{"compound": "As vacancy near the heterointerface of In0.5Ga0.5As grown pseudomorphically on InP(001)", "system": "at a depth of 6.6 Å in the In0.5Ga0.5As from interface 1, with 2 Ga + 2 In as nearest neighbors", "method": "hybrid DFT (HSE06)", "remark": "one site in one model; one charge is only metastable; not converged with the cell's size; this method missed its lab check", "thermodynamic charge transition level ε(0/-1) referenced to the InP valence band maximum [eV]": 1.15, "trap depth below the InP conduction band edge, 0/-1 transition [eV]": 0.17, "thermodynamic charge transition level ε(-1/-2) referenced to the In0.5Ga0.5As valence band maximum [eV]": 1.16, "trap depth below the In0.5Ga0.5As conduction band edge, -1/-2 transition [eV]": -0.65, "thermodynamic charge transition level ε(-1/-2) referenced to the InP valence band maximum [eV]": 1.63, "trap depth below the InP conduction band edge, -1/-2 transition [eV]": -0.31}
{"compound": "P vacancy near the HfO2/In-terminated InP(001) interface", "system": "2.0 Å into the InP from interface 2, the lower cation-terminated (001) face of InP against HfO2, at a site bonded to 4 In", "method": "DFT (r2SCAN)", "remark": "one site in one model; one charge is only metastable; the defect moves or rebonds away from this site; not converged with the cell's size; the same calculation in HSE06 missed its lab check", "thermodynamic charge transition level ε(-2/-3) referenced to the InP valence band maximum [eV]": 1.34}
{"compound": "a P vacancy near the interface of Al2O3 on In-terminated InP(001)", "system": "1.9 Å into the InP from interface 2, the lower cation-terminated (001) face of InP against Al2O3, at a site bonded to 4 In", "method": "hybrid DFT (HSE06)", "remark": "one site in one model; one charge is only metastable; this method missed its lab check", "thermodynamic charge transition level ε(-1/-2) referenced to the InP valence band maximum [eV]": 1.79, "trap depth below the InP conduction band edge, -1/-2 transition [eV]": -0.47, "Fermi level above the amorphous Al2O3 VBM at which charge states -1 and -2 have equal formation energy [eV]": 3.09, "E_CBM(a-Al2O3) − ε(-1/-2) [eV]": 2.35, "thermodynamic charge transition level ε(-2/-3) referenced to the InP valence band maximum [eV]": 1.76, "trap depth below the InP conduction band edge, -2/-3 transition [eV]": -0.44}